Computed values

With PBEsol, we obtain for a (10-10)-oriented hexagonal intermetallic Y3Rh2PdIn3 surface in P-62m (t_film = 12.9 Å) a density of states N(E) averaged over approximately EF ± 0.2 eV of 0.709 states/eV per atom.
Calculations on a (11-20)-oriented trigonal intermetallic RuIrPd surface in P3m1 (t_film = 8.1 Å) with HSE06 yield a density of states N(E) averaged over approximately EF ± 0.2 eV of 0.749 states/eV per atom.